{"formula": "silicon (110) surface, fully hydrogen-terminated with one H per top Si atom, after adsorbing 3.2 HF per nm²", "case": "surface area of 1.25 nm² per cell", "xc": "r2SCAN+rVV10", "remark": "a rebuilt layer, which a real surface needn't reach; this method missed its lab check on level shifts", "Ev of the slab's upper half relative to E_vac [eV]": -5.26, "LUMO energy of the top half of the slab with respect to the vacuum level [eV]": -3.94}
{"formula": "CH3CH(CH3)NC(CH3)N adsorbed on Al/Ni-terminated NiAl(110)", "xc": "rev-vdW-DF2", "remark": "this method missed its lab check", "formation energy relative to CH4(g), NH3(g) and H2(g) [eV]": 3.46}